According to optB88-vdW, AuNi2In (I-4m2) has a volume of 14.9 A^3/atom.